Calculations on the Cu_Nb defect in Al3Nb in #139 (Strukturbericht D0_22) with r2SCAN (remark: not checked against measurements) yield a defect formation energy relative to the lowest-energy Cu site at the Al-rich limit where a native defect becomes spontaneous of 0.00 eV, a defect formation energy relative to the lowest-energy Cu site at the Nb-rich limit where a native defect becomes spontaneous of 3.13 eV and a formation energy above that of the most favorable Cu site, for chemical potentials at the middle of their allowed range of 0.94 eV. Calculations on the Cu_Ni defect in NiSi in #62 with r2SCAN (remark: not checked against measurements) yield a defect formation energy relative to the lowest-energy Cu site at the Ni-rich limit where a native defect becomes spontaneous of 1.64 eV, a defect formation energy relative to the lowest-energy Cu site at the Si-rich limit where a native defect becomes spontaneous of 0.00 eV and a formation energy above that of the most favorable Cu site, for chemical potentials at the middle of their allowed range of 0.00 eV.